Calculated properties

formula	symmetry	system	theory	remark	result
Mg₃Bi	Pm3̄m	-	GGA-PBEsol	-	density of states within about 0.2 eV of the Fermi energy 0.376 states/eV per atom; Fermi velocity averaged over the Fermi surface 10.32 10⁵ m/s
(0001)-oriented 4H hexagonal Ag surface	-	7.0 Å thick layer	PBE+D3(BJ)	doubtful	density of states within about 0.2 eV of the Fermi energy 0.304 states/eV per atom
AlRu	-	thin (110)-oriented layer, thickness of about 8 Å, with substitution of the outermost Al by Zr	GGA-PBEsol	-	density of states within about 0.2 eV of the Fermi energy 0.746 states/eV per atom
(001)-oriented CuZr₂ surface	I4/mmm	22.1 Å thick layer	GGA-PBEsol	-	density of states within about 0.2 eV of the Fermi energy 1.095 states/eV per atom
LaNi2Ge2	I4/mmm	(100) surface, 8.3 Å film	r²SCAN	-	density of states within about 0.2 eV of the Fermi energy 0.626 states/eV per atom
TaNb2N3	P-6m2	(11-20) surface, 7.3 Å film	GGA-PBEsol	-	density of states within about 0.2 eV of the Fermi energy 0.553 states/eV per atom
HfZr	-	(11-20) film, about 10 Å thick, with Al for the outermost Hf	GGA-PBE	-	density of states within about 0.2 eV of the Fermi energy 1.227 states/eV per atom
(110)-oriented fcc Ti surface	-	18.6 Å thick layer	r²SCAN	-	density of states within about 0.2 eV of the Fermi energy 1.396 states/eV per atom
(101)-oriented AuTl₂ surface	I4/mcm	4.4 Å thick layer	GGA-PBE	-	density of states within about 0.2 eV of the Fermi energy 0.475 states/eV per atom
(001)-oriented Ni surface	-	6.9 Å thick layer	GGA-PBEsol	-	density of states within about 0.2 eV of the Fermi energy 1.785 states/eV per atom; spin polarisation near the Fermi level -80.81 %; largest local magnetic moment (spin contribution) 0.700 Bohr magnetons
PtTe₂	-	thin (101̄0)-oriented layer, thickness of about 10 Å, with substitution of the outermost Te by Se	GGA-PBE	-	density of states within about 0.2 eV of the Fermi energy 0.629 states/eV per atom
(010)-oriented MnP-type PdSn surface	-	6.0 Å thick layer	GGA-PBE	-	density of states within about 0.2 eV of the Fermi energy 0.540 states/eV per atom